DFT results

migration of O vacancies along the (100) twin boundary in the monoclinic phase of HfO2, charge 0 / r²SCAN (remark: this method missed its lab check; not relaxed in its magnetic state) / migration energy barrier in the [001] direction: 1.79 eV / migration barrier along the easiest direction, referenced to bulk: -0.16 eV / migration barrier in the easiest direction minus the bulk's, plus the segregation energy: -0.14 eV
CaF2 (Fm-3m), B migration by the interstitial mechanism, path: the lowest for long-range travel, charge -1 / r²SCAN (remark: not checked against measurements) / migration energy ΔEm: 1.08 eV
hexagonal titanium (P6_3/mmc, No. 194), interstitial ruthenium (Ru_i) diffusion / r²SCAN (remark: not checked against measurements; activation energies built on it missed their lab check) / diffusion barrier along [001]: 0.35 eV / barrier to long-range 3D migration: 0.39 eV
TiSi (Pnma), Os migration by the vacancy mechanism, on Ti's site, paired with a vacancy of Ti, axes b < c < a / PBEsol on r2SCAN geometries (remark: not checked against measurements; activation energies built on it missed their lab check) / diffusion barrier along [010]: 3.31 eV / Em (3D), upper bound: 3.80 eV / highest transition-state energy among the impurity hops, referenced to the ground-state impurity–vacancy complex: 2.93 eV
hexagonal vanadium aluminium carbide (P6_3/mmc, No. 194), vacancy-assisted silver migration, occupying the Al lattice site, associated with a missing Al atom / PBEsol on r2SCAN geometries (remark: not checked against measurements; activation energies built on it missed their lab check) / in-plane migration barrier, (001) plane: 0.77 eV / highest transition-state energy among the impurity hops, referenced to the ground-state impurity–vacancy complex: 0.76 eV
wurtzite beryllia, interstitial lithium (Li_i) diffusion, path: the lowest for long-range travel within one plane, charge +1 / HSE06 (remark: not checked against measurements) / migration energy ΔEm: 1.35 eV / volume of migration, defined as +∂Em/∂p: 3.8 Å^3 / strain derivative of the migration barrier for biaxial strain in the (001) plane (tensile positive): 47 meV/% / strain derivative of the migration barrier for uniaxial stress along [100] (tensile strain positive): 18 meV/%
cubic rhodium aluminide (Pm-3m, No. 221), vacancy-assisted niobium migration, occupying the Al lattice site, associated with a missing Al atom / RPBE on r2SCAN geometries (remark: not checked against measurements; activation energies built on it missed their lab check) / barrier to long-range 3D migration: 2.74 eV / highest transition-state energy among the impurity hops, referenced to the ground-state impurity–vacancy complex: 2.74 eV
tetragonal niobium trialuminide (I4/mmm, No. 139), vacancy-assisted vanadium migration, occupying the Al lattice site, associated with a missing Al atom / r²SCAN (remark: not checked against measurements; an upper bound; activation energies built on it missed their lab check) / in-plane migration barrier, (001) plane: 1.41 eV / Em (3D), upper bound: 1.54 eV / highest transition-state energy among the impurity hops, referenced to the ground-state impurity–vacancy complex: 0.90 eV
trigonal ditantalum carbide (P-3m1, No. 164), vacancy-assisted lithium migration, occupying the Ta lattice site, associated with a missing Ta atom / r²SCAN (remark: not checked against measurements; activation energies built on it missed their lab check) / in-plane migration barrier, (001) plane: 3.69 eV / Em (3D), upper bound: 6.13 eV / highest transition-state energy among the impurity hops, referenced to the ground-state impurity–vacancy complex: 2.44 eV
WC-type tantalum mononitride, migration of the C_N–V_N pair, path: the lowest for long-range travel within one plane / RPBE (remark: a doubtful electronic state; not checked against measurements) / migration energy ΔEm: 4.07 eV
Ta4N3 (I4/mmm), Fe migration by the interstitial mechanism, vacancy-ordered rock-salt structure / r²SCAN (remark: not checked against measurements; the ideal crystal is unstable in this method) / barrier to long-range 3D migration: 3.11 eV / solution energy at the highest saddle point, relative to bulk Fe: 7.26 eV
diffusion of the pair of substitutional Ta and a vacancy on Al sites along the Σ3 (112)[1-10] symmetric tilt grain boundary in L12 Al3Sc / RPBE (remark: not checked against measurements) / migration energy barrier in the [1-10] direction: 2.37 eV / migration energy barrier in the [11-1] direction: 2.36 eV / migration barrier along the easiest direction, referenced to bulk: 0.84 eV / migration barrier in the easiest direction minus the bulk's, plus the segregation energy: -0.51 eV
NbSi2 (P6222), Na migration by the vacancy mechanism, on Si's site, paired with a vacancy of Si / optB86b-vdW on r2SCAN geometries (remark: not checked against measurements; activation energies built on it missed their lab check) / diffusion barrier along [001]: 1.35 eV / Em (3D), upper bound: 1.55 eV / highest transition-state energy among the impurity hops, referenced to the ground-state impurity–vacancy complex: 0.08 eV
hexagonal vanadium mononitride (P-6m2, No. 187), vacancy-assisted iridium migration, occupying the V lattice site, associated with a missing V atom / PBEsol on r2SCAN geometries (remark: not checked against measurements; activation energies built on it missed their lab check) / diffusion barrier along [001]: 3.18 eV / Em (3D), upper bound: 3.43 eV / highest transition-state energy among the impurity hops, referenced to the ground-state impurity–vacancy complex: 0.90 eV
diffusion of the pair of substitutional Al and a vacancy on Ti sites along the (131) twin boundary in C54 TiSi2, with a the shortest axis and c the longest / r²SCAN (remark: not checked against measurements; a path might leave an antisite behind; a lower path may exist) / migration energy barrier in the [10-1] direction: 3.85 eV / migration barrier in the plane, perpendicular to [10-1]: 4.39 eV / migration barrier along the easiest direction, referenced to bulk: -0.02 eV / migration barrier in the easiest direction minus the bulk's, plus the segregation energy: -1.70 eV
hexagonal AlTi2C (P6_3/mmc, No. 194), vacancy-assisted nickel migration, occupying the Al lattice site, associated with a missing Al atom / r²SCAN (remark: not checked against measurements; a lower path may be missing; activation energies built on it missed their lab check) / in-plane migration barrier, (001) plane: 0.94 eV / highest transition-state energy among the impurity hops, referenced to the ground-state impurity–vacancy complex: 0.32 eV
hexagonal titanium silicocarbide (P6_3/mmc, No. 194), vacancy-assisted chromium migration, occupying the Si lattice site, associated with a missing Si atom / RPBE on r2SCAN geometries (remark: not checked against measurements; activation energies built on it missed their lab check) / in-plane migration barrier, (001) plane: 0.75 eV / highest transition-state energy among the impurity hops, referenced to the ground-state impurity–vacancy complex: 0.70 eV
cubic nickel monoaluminide (Pm-3m, No. 221), vacancy-assisted antimony migration, starting from an Sb_Ni–V_Ni pair, whose minimum-energy arrangement puts Sb on the Al sublattice / PBEsol on r2SCAN geometries (remark: not checked against measurements; an upper bound; activation energies built on it missed their lab check) / barrier to long-range 3D migration: 2.46 eV / highest transition-state energy among the impurity hops, referenced to the ground-state impurity–vacancy complex: 1.25 eV
diffusion of the pair of substitutional S and a vacancy on Si sites in bulk C11b MoSi2 / RPBE (remark: not checked against measurements) / activation barrier for migration: 1.05 eV
hexagonal AlTa2C (P6_3/mmc, No. 194), interstitial vanadium diffusion / RPBE on r2SCAN geometries (remark: not checked against measurements) / in-plane migration barrier, (001) plane: 0.87 eV / Em (3D), upper bound: 5.51 eV / solution energy at the highest saddle point, relative to bulk V: 3.33 eV
zircon (ZrSiO4), interstitial nitrogen (N_i) diffusion, path: the lowest for long-range travel, charge +3 / PBEsol (remark: not checked against measurements) / migration energy ΔEm: 2.36 eV / volume of migration, defined as +∂Em/∂p: 1.7 Å^3 / strain derivative of the migration barrier for biaxial strain in the (001) plane (tensile positive): 24 meV/% / minimum strain derivative of the migration barrier over orientations, uniaxial stress along [100] (tensile strain positive): -21 meV/% / highest change in migration barrier per unit tensile strain over all orientations, uniaxial stress along [100]: 43 meV/%
MoC (P-6m2), Ni migration by the vacancy mechanism, on Mo's site, paired with a vacancy of Mo / RPBE on r2SCAN geometries (remark: not checked against measurements; activation energies built on it missed their lab check) / in-plane migration barrier, (001) plane: 2.71 eV / Em (3D), upper bound: 3.24 eV / highest transition-state energy among the impurity hops, referenced to the ground-state impurity–vacancy complex: 1.90 eV
cubic magnesia (Fm-3m, No. 225), interstitial palladium (Pd_i) diffusion, path: the lowest for long-range travel, charge +2 / r²SCAN (remark: a doubtful electronic state; not checked against measurements) / migration energy ΔEm: 0.90 eV / volume of migration, defined as +∂Em/∂p: -1.4 Å^3 / lowest slope of migration energy vs. tensile biaxial strain in the (001) plane among hop orientations: -37 meV/% / rate of change of the diffusion barrier with equibiaxial tensile strain in the (001) plane, highest value over orientations: 48 meV/% / minimum strain derivative of the migration barrier over orientations, uniaxial stress along [110] (tensile strain positive): -30 meV/% / highest change in migration barrier per unit tensile strain over all orientations, uniaxial stress along [110]: 27 meV/%
diffusion of the interstitial C along the coincidence interface of Si-terminated CoSi2(111) with N-terminated WC-type TaN(0001), matched at 7:12 surface cells, rotated by 10.9°, TaN strained by -2.2% and -2.2% / RPBE (remark: the same calculation in r2SCAN missed its lab check; an idealized interface; a lower structure may exist; the clean interface may be only metastable) / migration energy barrier in the [-101] direction: 2.92 eV / migration energy barrier in the [1-21] direction: 2.92 eV